First-principles data

| crystal | symmetry | case | method | A_iso(¹H) [MHz] | ¹H dipolar hyperfine coupling T (A∥ = a_iso + 2T) [MHz] | Voronoi spin population of the atom [electrons] |
|---|---|---|---|---|---|---|
| alpha-quartz SiO2 | P3221 | vacancy of Si next to interstitial H, charge 0, spin 1/2, about C1 symmetry, nucleus: H with 1 O at 0.96 Å, part of the defect, 2.45 Å from the atom with the most spin | PBEsol on HSE06 geometries | 0.06 | 4.75 | 0.000 |